Formula; Symmetry; System; Functional; Remark; Result
P42/nmc tetragonal Hf0.5Zr0.5O2:(Sc,F), Sc on 3.12% of cation sites, F on 1.56% of anion sites; -; relaxed lattice parameters and positions (zero stress), one Zr16Hf15ScO63F SQS, no configurational averaging; DFT (PBEsol); not checked against measurements; calculated energy gap (counting any defect levels) 4.2 eV
zircon-type HfSiO4; -; Al-N pair (Al_Si–N_O), charge +3, spin 1/2, about C1 symmetry, nucleus: O with 1 N at 1.16 Å and 2 Hf at 2.41 to 2.64 Å, 1.16 Å from the atom with the most spin; PBEsol on HSE06 geometries; -; "isotropic ¹⁷O hyperfine constant A_iso 0.82 MHz; anisotropic part b of the ¹⁷O hyperfine interaction (A∥ = a_iso + 2b) -42.8 MHz; ¹⁷O quadrupole coupling constant 6.53 MHz; net spin within the atom's Voronoi cell 0.239 electrons"
hydrolysis of SiH(GeH3)(OH)–GeH3 (a cluster mimicking SiGe) at the Si–Ge bond promoted by NH3(aq); -; 3 additional explicit H₂O, etchant at 1 mol L⁻¹, associative reaction path; LC-ωPBE-D3(BJ)/SMD//B3LYP-D4; "this method missed its lab check; the change with temperature is unreliable; ωB97M-V's barriers for Ge and SiGe are far above those from measured etch rates"; per-bond log10 TST rate (rate in s⁻¹) for 1 M etchant at T = 80 °C 3.2
the reaction SiH2I2* → SiHI2* + H* on Si-terminated TaSi2(10-12) precovered with 7.9 Br per nm²; -; 1.53 nm² cell; harmonic transition-state theory on RPBE//rev-vdW-DF2; "the surface itself rearranges; an adsorbed state may be short-lived; it may split as it lands; the layer has a lower arrangement that the search missed; the layer rearranges into a higher form than its reference, and a lower one may exist; may include a further rebuilding of the surface; the barrier may be far too high, as the top wasn't joined to the reactant; no saddle, as the path falls straight to the products; the reactant is unbound in this method, so this means little"; "log10 of the forward rate coefficient in s⁻¹ at 200 °C -23.6; log10 of the forward rate coefficient in s⁻¹ at 300 °C -17.3; log10 of the forward rate coefficient in s⁻¹ at 400 °C -12.9"
intact Al–O bond near the interface between Al2O3 and 4H-SiC(0001); -; 1.3 Å into the amorphous Al2O3 from interface 1, the Si face, (0001), of 4H-SiC against Al2O3, total charge 0, reaction: among the atoms of Al-O + HF, a step that breaks O-H and forms O-H; r2SCAN+rVV10; "one path at one site in one model; a more direct path may be much lower; not checked against measurements"; energy at the top of the minimum-energy path relative to the unreacted neutral site and isolated HF -0.03 eV
baddeleyite-type HfO2; -; Ca-F pair (Ca_Hf–F_i), total magnetic moment 1 μB for q = -2 and 0 μB for q = -3, metastable configuration at q = -3; r2SCAN meta-GGA; "one charge is never the lowest (negative U); this method missed its lab check"; "ε(-3/-2) − Ev 1.59 eV; Ec − ε(-3/-2) 3.00 eV"
clean NiAl(110) surface after addition of 4.3 Cl/nm²; -; recoil ejection of Al from the surface, kick along the outward normal to the Al atom, which has 6 Al-Ni, 4 Al-Al and 1 Al-Cl bonds to the surface and lies 1.92 Å below the highest atom, 0.92 nm² cell at 0 K, one trajectory after a recoil of 9.264 eV; r2SCAN molecular dynamics; -; "peak magnitude of the restoring force acting on the Al recoil 4.76 eV/Å; Al rise at F_max 1.07 Å; trajectory angle to the surface normal upon detachment of the aluminum 49 deg; surface-parallel component of the Al kinetic energy at escape 1.23 eV; E_kin of the slab at the instant the ejected Al clears the surface 0.72 eV; Δr_max of the slab atoms as the ejected Al comes clear 1.15 Å"
wurtzite AlN; -; Ca-H pair (Ca_Al–H_i), total magnetic moment 0 μB for q = 0 and 1 μB for q = -1, metastable configuration at q = -1; DD-r2SCAN; one charge is never the lowest (negative U); "offset ΔQ of the potential energy curve minima for charge states 0 and -1 1.61 amu^½ Å; max. atomic displacement, 0/-1 0.63 Å"
unmodified (001) face of monoclinic-phase WO3; -; etch step CH2F2(g) → CH2F (on 1 O) + F (on 1 W) (CH2F2 breaking its C-F bond), 1.08 nm² surface cell; r2SCAN+rVV10; not checked against measurements; "E_ads of the reactant prior to reaction (more negative = stronger binding) -0.64 eV; reaction energy referenced to the separated reactants -0.64 eV"
the reaction Ru(EtCp)(dmpd)* → Ru(EtCp)* + dmpd* on Ru(0001) precovered with 7.5 NH per nm²; -; 1.59 nm² cell, dmpd: 2,4-dimethylpentadienyl; r2SCAN+rVV10//rev-vdW-DF2; "the same calculation in rev-vdW-DF2 missed its lab check on clean surfaces' barriers; the layer has a lower arrangement that the search missed; DFT didn't follow the whole path"; "intrinsic activation energy of the surface step, from the adsorbed reactant 1.79 eV; saddle-point energy with respect to the gaseous reactant 0.67 eV"
MoO2(acac)2 adsorbed on Mo(110) precovered with 1.1 acac per nm²; -; 1.75 nm² cell, acac: acetylacetonate; rev-vdW-DF2; "this method missed its lab check on clean surfaces; the program warned about an electronic state; the search may have missed a lower arrangement of the layer"; adsorption energy ΔE_ads (exothermic negative) -6.25 eV
the reactant complex of the gas-phase oxidative addition IrCl(CO)2 + HI → IrHClI(CO)2; -; singlet; ωB97X-D3(BJ); -; "entropy with respect to the infinitely separated reactants (298 K, 1 bar) -141.5 J/(mol K); overall charge on the first reactant's atoms by Hirshfeld (stockholder) partitioning -0.30 e"
the gas-phase protolysis Al(CH3)F2 + HF → AlF3 + CH4; -; -; transition-state theory with Eckart tunneling on PW6B95-D3(BJ)//ωB97X-D3(BJ); "the same calculation in ωB97M-V missed its lab check on rates; overstated, as the saddle lies below the reactants"; "log10 of the high-pressure-limit rate constant (cm³ molecule⁻¹ s⁻¹) at 100 °C -10.8; log10 of the high-pressure-limit rate constant (cm³ molecule⁻¹ s⁻¹) at 200 °C -11.3; log10 of the high-pressure-limit rate constant (cm³ molecule⁻¹ s⁻¹) at 300 °C -11.5; log10 of the high-pressure-limit rate constant (cm³ molecule⁻¹ s⁻¹) at 400 °C -11.7"
wurtzite GaN; -; P-Ga pair (P_N–Ga_i), charge +1, C1 symmetry, local vibrational mode: the 4th highest of 4 found about its light atoms, mostly of atoms other than the defect's P, in a phonon gap; r2SCAN meta-GGA; -; "kinetic energy fraction of the mode localized on a Ga atom near the defect 0.26; kinetic energy distribution (KED) fraction for one gallium atom 2.32 Å from the defect's phosphorus 0.23; kinetic energy fraction of the mode localized on a N atom near the defect 0.05"
polar orthorhombic (Pca21) Hf0.5Zr0.5O2 with Mg on 3.12% of the cation sites and compensating vacancies on 1.56% of the O sites; -; (001) film at +1% biaxial strain, one quasi-random Zr16Hf15MgO63 cell, uniform polarization reversal with oxygen crossing the cation planes, through Pbcm; r2SCAN meta-GGA; not checked against measurements; "polarization switching barrier 161.5 meV per formula unit; energy offset of the reversed-polarization state from the starting state, without dopant migration 0.6 meV per formula unit; Ps = ΔP/2 along the c axis 69.0 μC/cm²"
ZrSiO4; No. 141; P incorporated on the O sublattice (P_O); r2SCAN meta-GGA; -; "Bader charge of the P atom in charge state +7 3.90 e; Bader charge of the P atom in charge state +5 2.36 e; Bader charge of the P atom in charge state +3 0.89 e; Bader charge of the P atom in charge state +1 -0.39 e; Bader charge of the P atom in charge state 0 -1.09 e; Bader charge of the P atom in charge state -1 -1.56 e"
a single Ga adatom on Fe(100); -; -; transition-state theory on r2SCAN+rVV10 with RPBE's prefactor; this method missed its lab check on barriers; "per-path rate constant for hopping in the lowest-barrier direction at 25 °C 0.0012 s⁻¹; per-path rate constant for hopping in the lowest-barrier direction at 100 °C 1.6 s⁻¹; per-path rate constant for hopping in the lowest-barrier direction at 250 °C 5900 s⁻¹; per-path rate constant for hopping in the lowest-barrier direction at 400 °C 560000 s⁻¹"
clean InAs(110) slab; -; "Hf atom (in C6H18HfN3; bonded to 3 N, and to As of the surface) of the adsorbed product of the step Hf(NMe2)4 → Hf(NMe2)3* + NMe2*, 0.64 nm⁻² coverage"; r2SCAN ΔSCF on r2SCAN+rVV10 geometries; "its lab check passed, but had no case like this; its calibration, in a metal, may not carry over; the product may have lower forms; less sure for a transition metal in a compound"; binding energy Eb of the hafnium 4f7/2 level with respect to the vacuum level of the surface without adsorbates (calibrated to one measured line) 20.19 eV
AlCu3; No. 59; unsupported 0.89-nm-thick nanosheet with (001) faces, made, with b longer than a, 8 atomic layers, Al/Cu-terminated top and bottom, cleaved 0.77 Å above the next Cu layer, 300 K, current flowing along [100]; RPBE on rescaled r2SCAN geometries; not checked against measurements; "width-normalised ballistic conductance for a chemical potential shift of -0.2 eV 10.2 G₀/nm; width-normalised ballistic conductance for a chemical potential shift of -0.1 eV 9.67 G₀/nm; width-normalised ballistic conductance for a chemical potential shift of +0.1 eV 8.94 G₀/nm; width-normalised ballistic conductance for a chemical potential shift of +0.2 eV 8.92 G₀/nm"
amorphous indium gallium oxide with an atomic In:Ga ratio of 1:1; -; "O atom (neighbours Ga at 1.84 Å (which has 4 O), In at 2.05 Å (3 O), In at 2.19 Å (5 O); 1.9 Å from the defect) at an O vacancy with one H 3.4 Å away (charge 0; as H on metal; the missing O was bonded to 3 In and 1 Ga; the metals nearest to the vacant site are In at 1.6 Å, Ga at 2.2 Å, In at 2.3 Å, In at 3.3 Å and Ga at 3.6 Å)"; HSE06 on r2SCAN geometries; "not checked against measurements; a learned potential made the glass; this form is never the stable one in HSE06"; "A_iso(¹⁷O) -35.5 MHz; ¹⁷O hyperfine coupling Axx (smallest-magnitude principal value) -20.8 MHz; intermediate-magnitude principal value of the ¹⁷O hyperfine tensor -21.2 MHz; principal ¹⁷O hyperfine coupling constant of largest magnitude -64.4 MHz"
amorphous indium gallium zinc oxide with an atomic ratio of In:Ga:Zn = 4:1:1; -; "O atom (bonded to 3 In and 1 Ga; to 3 In without the defect; 3.62 Å from the defect) at interstitial H (charge +1; as a hydroxyl; nearest metals Ga at 2.3 Å, Ga at 2.6 Å, In at 2.7 Å, Zn at 3.2 Å and In at 3.2 Å)"; r2SCAN meta-GGA; "not checked against measurements; a learned potential made the glass; without the cell's charged background, about 0.2 eV higher per unit of positive charge; with the core hole its sign may differ"; "O 1s XPS binding energy shift (initial-state approximation) referenced to the mean of all O sites in the defect-free film 0.48 eV; defect-induced initial-state shift in the O 1s binding energy of the same atom 0.83 eV"
bilayer of α-In2Se3-type In2Te3 (fourfold side down) in AbBcA BaAcB stacking; -; site letters run upward through the stack, cations lowercase and anions uppercase; HSE06-D3(BJ) on r2SCAN+rVV10 geometries; "not checked against measurements; a layer's own planes slip at some shifts, so it may keep its form only by symmetry"; change in electrostatic potential from the bottom vacuum to the top vacuum -1949.8 mV
amorphous indium gallium zinc oxide with an atomic ratio of In:Ga:Zn = 2:1:2; -; O atom (bonded to 2 In and 2 Zn at 1.92 to 2.21 Å), quenched, defect-free, sample ID 7; HSE06 on r2SCAN geometries; "such values missed their lab check; a learned potential made the glass"; ¹⁷O C_Q -3.25 MHz
F elimination from adsorbed AlCl3F to adsorbed AlCl3 on Al-terminated Al3Ta(110) already carrying 8.6 F/nm²; -; surface cell area 1.4 nm²; harmonic transition-state theory on RPBE//rev-vdW-DF2; "the surface itself rearranges; an adsorbed state may be short-lived; only an estimate, as no saddle converged; may be too fast, as any rise to the separated fragments isn't counted"; "log10 of the forward rate coefficient in s⁻¹ at 200 °C -5.9; log10 of the forward rate coefficient in s⁻¹ at 300 °C -2.6; log10 of the forward rate coefficient in s⁻¹ at 400 °C -0.2"